First-principles data

r2SCAN+rVV10 predicts that Nb3SBr6Cl (space group P3m1) has a per-atom electron population of the occupied Cl(3p) states of 5.4 and a VBM-referenced center of mass of the occupied Cl 3p partial DOS of -4.03 eV.
r2SCAN predicts that Ge1 Hf1 Mn1 (space group P-62m) has a per-atom electron population of the occupied Hf(5d) states of 3.2, an EF-referenced center of mass of the occupied Hf 5d partial DOS of -2.31 eV, a per-atom electron population of the occupied Mn(3d) states of 5.7, an EF-referenced center of mass of the occupied Mn 3d partial DOS of -2.54 eV, a per-atom electron population of the occupied Ge(4s) states of 1.3 and an EF-referenced center of mass of the occupied Ge 4s partial DOS of -9.49 eV.
r2SCAN predicts that Ca1 Ge2 Mg2 (space group P4/nmm) has a per-atom electron population of the occupied Ge(4s) states of 1.7, an EF-referenced center of mass of the occupied Ge 4s partial DOS of -8.23 eV, a per-atom electron population of the occupied Ge(4p) states of 4.0 and an EF-referenced center of mass of the occupied Ge 4p partial DOS of -2.18 eV.
r2SCAN gives SrTaTeO6 (space group P-31c) a per-atom electron population of the occupied O(2p) states of 4.9 and an EF-referenced center of mass of the occupied O 2p partial DOS of -4.85 eV.
r2SCAN gives Ba5 Ge2 (space group C2/c) a per-atom electron population of the occupied Ba(5p) states of 6.0, an EF-referenced center of mass of the occupied Ba 5p partial DOS of -14.58 eV, a per-atom electron population of the occupied Ge(4s) states of 1.8, an EF-referenced center of mass of the occupied Ge 4s partial DOS of -7.57 eV, a per-atom electron population of the occupied Ge(4p) states of 4.3 and an EF-referenced center of mass of the occupied Ge 4p partial DOS of -1.38 eV.
r2SCAN predicts that K3CeF7 (space group Cm) has a per-atom electron population of the occupied F(2p) states of 5.6 and a VBM-referenced center of mass of the occupied F 2p partial DOS of -0.87 eV.
r2SCAN+rVV10 gives AuS3O9F3 (space group P21/c) a per-atom electron population of the occupied Au(5d) states of 8.9, a VBM-referenced center of mass of the occupied Au 5d partial DOS of -3.15 eV, a per-atom electron population of the occupied S(3p) states of 1.3, a VBM-referenced center of mass of the occupied S 3p partial DOS of -6.22 eV, a per-atom electron population of the occupied O(2p) states of 4.8 and a VBM-referenced center of mass of the occupied O 2p partial DOS of -2.91 eV.
r2SCAN gives C3 P3 Ta2 Ti4 (space group C2/c) a per-atom electron population of the occupied Ti(3d) states of 2.9, an EF-referenced center of mass of the occupied Ti 3d partial DOS of -2.78 eV, a per-atom electron population of the occupied Ta(5d) states of 3.9, a per-atom electron population of the occupied C(2p) states of 3.4, an EF-referenced center of mass of the occupied C 2p partial DOS of -3.79 eV and a per-atom electron population of the occupied P(3p) states of 3.8.
r2SCAN gives Cs1 Mg2 P3 Zn2 (space group Pmmm) a per-atom electron population of the occupied Cs(5p) states of 6.0, a VBM-referenced center of mass of the occupied Cs 5p partial DOS of -8.67 eV, a per-atom electron population of the occupied Zn(3d) states of 10, a VBM-referenced center of mass of the occupied Zn 3d partial DOS of -6.85 eV, a per-atom electron population of the occupied P(3p) states of 4.8 and a VBM-referenced center of mass of the occupied P 3p partial DOS of -2.03 eV.
r2SCAN predicts that As1 Rh1 S1 (space group Pca2_1) has a per-atom electron population of the occupied Rh(4d) states of 8.1, a VBM-referenced center of mass of the occupied Rh 4d partial DOS of -2.45 eV, a per-atom electron population of the occupied As(4s) states of 1.6, a VBM-referenced center of mass of the occupied As 4s partial DOS of -10.71 eV, a per-atom electron population of the occupied As(4p) states of 3.2 and a VBM-referenced center of mass of the occupied As 4p partial DOS of -3.42 eV.
r2SCAN gives K2GaB5O10·4H2O (space group C222_1) a per-atom electron population of the occupied H(1s) states of 0.4, a VBM-referenced center of mass of the occupied H 1s partial DOS of -6.21 eV, a per-atom electron population of the occupied B(2p) states of 1.1, a VBM-referenced center of mass of the occupied B 2p partial DOS of -4.42 eV, a per-atom electron population of the occupied O(2p) states of 5.0 and a VBM-referenced center of mass of the occupied O 2p partial DOS of -2.63 eV.
r2SCAN gives Au1 Mg1 Rh1 Sc1 (space group F-43m) a per-atom electron population of the occupied Sc(3d) states of 1.9, an EF-referenced center of mass of the occupied Sc 3d partial DOS of -2.64 eV, a per-atom electron population of the occupied Rh(4d) states of 8.7, an EF-referenced center of mass of the occupied Rh 4d partial DOS of -2.23 eV, a per-atom electron population of the occupied Au(5d) states of 9.6 and an EF-referenced center of mass of the occupied Au 5d partial DOS of -5.44 eV.
r2SCAN predicts that C2 Cs1 O6 Pb1 (space group C2/c) has a per-atom electron population of the occupied C(2p) states of 1.4, an EF-referenced center of mass of the occupied C 2p partial DOS of -6.40 eV, a per-atom electron population of the occupied O(2p) states of 4.7 and an EF-referenced center of mass of the occupied O 2p partial DOS of -3.64 eV.
r2SCAN gives LaScCu2Si2 (space group P-3m1) a per-atom electron population of the occupied La(5d) states of 2.2, an EF-referenced center of mass of the occupied La 5d partial DOS of -2.33 eV, a per-atom electron population of the occupied La(4f) states of 0.2, an EF-referenced center of mass of the occupied La 4f partial DOS of -1.76 eV, a per-atom electron population of the occupied Sc(3d) states of 1.9 and an EF-referenced center of mass of the occupied Sc 3d partial DOS of -2.54 eV.
r2SCAN+rVV10 predicts that C11H15N5S (space group P-1) has a per-atom electron population of the occupied C(2p) states of 2.7, a VBM-referenced center of mass of the occupied C 2p partial DOS of -5.34 eV, a per-atom electron population of the occupied H(1s) states of 0.6, a VBM-referenced center of mass of the occupied H 1s partial DOS of -5.84 eV, a per-atom electron population of the occupied N(2p) states of 3.7 and a VBM-referenced center of mass of the occupied N 2p partial DOS of -4.15 eV.
r2SCAN+rVV10 predicts that Pb1 S4 Sn3 (space group Pm) has a per-atom electron population of the occupied S(3p) states of 4.6 and a VBM-referenced center of mass of the occupied S 3p partial DOS of -3.20 eV.